First-principles data

Formula, Space group, Case, Functional, Remark, Result
wurtzite AlN, P6_3mc, "Ru_i migration, path: the lowest for long-range travel within one plane, charge +2", DFT-r2SCAN, not checked against measurements, Em 3.18 eV
(0001) surface of β-Si3N4 terminated by NH2 (6.0 nm⁻²) and NH (6.0 nm⁻²), -, "etch step (*N)2(*NH)SiF + HF(g) → (*N)2SiF2···*NH2 (HF adding across the Si-N back bond (to *NH); biaxially strained by +2%), 1.56 nm² surface cell", transition-state theory on HSE06-D3(BJ)//r2SCAN+rVV10 with a ωB97M-V cluster correction, r2SCAN+rVV10 missed its lab check on barriers, "common logarithm of the rate in s⁻¹ per empty site for crossing the barrier from the gas at 1 Torr and 25 °C -9.8; common logarithm of the rate in s⁻¹ per empty site for crossing the barrier from the gas at 1 Torr and 250 °C -4.6; common logarithm of the rate in s⁻¹ per empty site for crossing the barrier from the gas at 1 Torr and 600 °C -1.9; log10 of the forward rate constant (s⁻¹) at 25 °C, starting from the adsorbed reactant -7.6; log10 of the forward rate constant (s⁻¹) at 250 °C, starting from the adsorbed reactant 0.6; log10 of the forward rate constant (s⁻¹) at 600 °C, starting from the adsorbed reactant 4.8"
atomic H adsorbed on the clean MgO(100) surface, -, at an adsorbate coverage of 0.71 per square nanometre, r2SCAN+rVV10, -, "q_ads (Bader, net) 0.28 e; adsorption-induced vacuum level shift 0.75 eV; unsigned net spin moment of the adsorbate by Hirshfeld population analysis 0.16 μ_B"
diamond cubic Si, Fd-3m, "interstitial H, with the pure elements as reservoirs", rev-vdW-DF2 with HSE06 band edges, not checked against measurements, midgap formation energy 1.42 eV; q minimizing the formation energy E_f(q) at EF = Eg/2 above the VBM 1 e